First-principles data

When columbium (Nb) in Fd-3m is calculated with PBEsol+DMFT, the largest long-lived d-shell local moment in the paramagnetic state is 0.119 μ_B, the maximum instantaneous local moment of a d shell is 1.770 μ_B and the quasiparticle mass enhancement factor m*/m_b is 1.108.